First-principles data

- antipolar ZrO2, orthorhombic, SG 61 (Pbca), in-plane lattice fixed to the polar phase's (111) plane at +3% biaxial strain, most stable orientation of this phase: HSE06 on r²SCAN+rVV10 geometries (remark: not checked against measurements) energy relative to the polar Pca21 film 17.6 meV per formula unit
- Pca2₁ ZrO2 with 3.12% Ba on cation sites, compensated by vacancies on 1.56% of O sites, on a (001) polar-phase template at -1% epitaxial strain, in its own energetically favored orientation, one Zr31BaO63 quasirandom configuration: DFT-PBEsol (remark: not checked against measurements) energy relative to the polar Pca21 film 0.0 meV per formula unit
- undoped tetragonal HfO2 (P42/nmc) with charge-uncompensated vacancies on 3.12% of O sites, in its most stable orientation for a coherent match to the (111) plane of the polar polymorph under -2% biaxial strain, Hf32O62 supercell: DFT-PBEsol (remark: the same calculation in r2SCAN+rVV10 missed its lab check; the tetragonal cell is distorted, and is tetragonal only on average) energy relative to the polar Pca21 film 26.7 meV per formula unit
- silicon-doped HfO2, antipolar orthorhombic phase (Pbca), dopant concentration 6.25% of cation sites, on a (001) polar-phase template at +1% epitaxial strain, in its own energetically favored orientation, one Hf30Si2O64 quasirandom configuration: r²SCAN+rVV10 (remark: not checked against measurements; the polar phase is strongly distorted) energy relative to the polar Pca21 film 31.1 meV per formula unit
- cerium-doped Hf0.5Zr0.5O2, antipolar orthorhombic phase (Pbca), dopant concentration 6.25% of cation sites, on a (001) polar-phase template at +2% epitaxial strain, in its own energetically favored orientation, one Hf15Zr15Ce2O64 quasirandom configuration: r²SCAN+rVV10 (remark: not checked against measurements) energy relative to the polar Pca21 film -17.7 meV per formula unit
- antipolar o-Hf0.5Zr0.5O2 (Pbca) with 3.12% Mg cation substitution compensated by 1.56% vacancies on the O sublattice, on a (111) polar-phase template at +3% epitaxial strain, in its own energetically favored orientation, one Zr16Hf15MgO63 quasirandom configuration: DFT (LDA) (remark: not checked against measurements) energy relative to the polar Pca21 film 4.8 meV per formula unit
- Hf0.5Zr0.5O2 in the orthorhombic Pbcn structure, on a (001) polar-phase template at -2% epitaxial strain, in its own energetically favored orientation, one Hf16Zr16O64 quasirandom configuration: HSE06 on r²SCAN+rVV10 geometries (remark: not checked against measurements) energy relative to the polar Pca21 film -18.9 meV per formula unit
- tetragonal (P42/nmc) ZrO2 with Ti on 6.25% of the cation sites, clamped to the polar phase's (001) plane at -1% biaxial strain, in its own lowest orientation, one quasi-random Zr30Ti2O64 cell: DFT-r2SCAN (remark: the same calculation in r2SCAN+rVV10 missed its lab check) energy relative to the polar Pca21 film 21.0 meV per formula unit
- antipolar o-Hf0.5Zr0.5O2 (Pbca) with 6.25% Ga cation substitution compensated by 1.56% vacancies on the O sublattice, on a (001) polar-phase template at -1% epitaxial strain, in its own energetically favored orientation, one Hf15Zr15Ga2O63 quasirandom configuration: HSE06 on r²SCAN+rVV10 geometries (remark: not checked against measurements) energy relative to the polar Pca21 film -3.4 meV per formula unit
- Sr-doped monoclinic ZrO2 (P21/c) with Sr on 3.12% of cation sites and charge-compensating vacancies on 1.56% of O sites, on a (001) polar-phase template at +3% epitaxial strain, in its own energetically favored orientation, one Zr31SrO63 quasirandom configuration: DFT-PBEsol (remark: not checked against measurements) energy relative to the polar Pca21 film -99.3 meV per formula unit
- Pca2₁ ZrO2 with 6.25% Al on cation sites, compensated by vacancies on 1.56% of O sites, on a (111) polar-phase template at +1% epitaxial strain, in its own energetically favored orientation, one Zr30Al2O63 quasirandom configuration: DFT-PBEsol (remark: not checked against measurements) energy relative to the polar Pca21 film 0.0 meV per formula unit
- Gd-doped monoclinic ZrO2 (P21/c) with Gd on 6.25% of cation sites and charge-compensating vacancies on 1.56% of O sites, on a (111) polar-phase template at +2% epitaxial strain, in its own energetically favored orientation, one Zr30Gd2O63 quasirandom configuration: DFT-PBEsol (remark: not checked against measurements) energy relative to the polar Pca21 film -8.2 meV per formula unit
- antipolar o-ZrO2 (Pbca) with 6.25% Sc cation substitution compensated by 1.56% vacancies on the O sublattice, on a (001) polar-phase template at -1% epitaxial strain, in its own energetically favored orientation, one Zr30Sc2O63 quasirandom configuration: DFT-r2SCAN (remark: not checked against measurements) energy relative to the polar Pca21 film -12.1 meV per formula unit
- charge-compensated Gd-doped tetragonal Hf0.5Zr0.5O2 (P42/nmc) with Gd on 6.25% of cation sites and vacancies on 1.56% of O sites, on a (001) polar-phase template at -1% epitaxial strain, in its own energetically favored orientation, one Hf15Zr15Gd2O63 quasirandom configuration: HSE06 on r²SCAN+rVV10 geometries (remark: the same calculation in r2SCAN+rVV10 missed its lab check; the tetragonal cell is distorted, and is tetragonal only on average) energy relative to the polar Pca21 film 26.9 meV per formula unit
- Ca-doped orthorhombic Pbcn HfO2 with 3.12% of cation sites doped and charge-compensating O vacancies on 1.56% of O sites, on a (111) polar-phase template at +3% epitaxial strain, in its own energetically favored orientation, one Hf31CaO63 quasirandom configuration: DFT-r2SCAN (remark: not checked against measurements) energy relative to the polar Pca21 film 7.6 meV per formula unit
- polar orthorhombic (Pca21) HfO2, in-plane lattice fixed to the polar phase's (111) plane at 0% biaxial strain, most stable orientation of this phase: DFT (LDA) (remark: not checked against measurements) energy relative to the polar Pca21 film 0.0 meV per formula unit